| Compound | Symmetry | Functional | Result |
|---|---|---|---|
| K3AuH4 | Pmmn | r2SCAN shifted to the HSE06 gap | refractive index at 589 nm (along a) 2.11; refractive index at 589 nm (along b) 1.97; refractive index at 589 nm (along c) 2.10 |
| trigonal BeRe₂O₈ (beryllium perrhenate) | P3̄m1 | r2SCAN+rVV10 | mean Bader basin volume (Be) 1.4 Å³; mean Bader basin volume (Re) 11.2 Å³; mean Bader basin volume (O) 15.4 Å³ |
| monoclinic PuK₂F₇ | C2/c | r2SCAN shifted to the HSE06 gap | onset of direct absorption at 1 per μm 3.25 eV; theoretical onset above band gap 0.04 eV; onset of direct absorption at 10 per μm 4.07 eV; direct absorption at 589 nm 0.00 per μm; efficiency of an ideal solar cell 0.5 μm thick by direct absorption 2.2 % |
| monoclinic C₃H₅KN₄O₃S | P2₁/c | r2SCAN + spin-orbit coupling | valence spin splitting 0.00 meV; valence spin splitting coefficient α 0.00 eV Å; conduction spin splitting 0.00 meV; conduction spin splitting coefficient α 0.00 eV Å |